Simulation summary

YZrGa$_{4}$ (#119)
functional: r2SCAN
ρλ figure of merit along the worst transport axis: 39.7 ×10⁻¹⁶ Ω m²

PdPt$_{2}$Be$_{3}$ (#164)
functional: r2SCAN
ρλ figure of merit along the worst transport axis: 10.3 ×10⁻¹⁶ Ω m²

MgSc$_{4}$S$_{5}$ (#87)
functional: r2SCAN
ρλ figure of merit along the worst transport axis: 17.9 ×10⁻¹⁶ Ω m²

Zr2ZnIn5 (Pbam)
functional: r2SCAN
ρλ figure of merit along the worst transport axis: 16.3 ×10⁻¹⁶ Ω m²

Sr$_{2}$Pd$_{4}$GeAs$_{3}$ (#115)
functional: r2SCAN
ρλ figure of merit along the worst transport axis: 20.5 ×10⁻¹⁶ Ω m²

LiSrPdP$_{2}$ (#119)
functional: r2SCAN
ρλ figure of merit along the worst transport axis: 21.2 ×10⁻¹⁶ Ω m²

(O2)PtF6 (R-3)
functional: r2SCAN+rVV10
ρλ figure of merit along the worst transport axis: 330 ×10⁻¹⁶ Ω m²
spin polarization of the current: 100 %

TiPt$_{2}$Zn (#59)
functional: r2SCAN
ρλ figure of merit along the worst transport axis: 28.0 ×10⁻¹⁶ Ω m²

Zr$_{3}$NbAl$_{8}$ (#160)
functional: r2SCAN
ρλ figure of merit along the worst transport axis: 22.0 ×10⁻¹⁶ Ω m²

Ti$_{3}$TeSe$_{6}$ (#164)
functional: r2SCAN+rVV10
ρλ figure of merit along the worst transport axis: 578 ×10⁻¹⁶ Ω m²
spin polarization of the current: 4 %

MoCr2Ge (P42/mmc)
functional: r2SCAN
ρλ figure of merit along the worst transport axis: 17.6 ×10⁻¹⁶ Ω m²

Ca$_{3}$Ni$_{2}$Si$_{3}$ (#63)
functional: r2SCAN
ρλ figure of merit along the worst transport axis: 33.4 ×10⁻¹⁶ Ω m²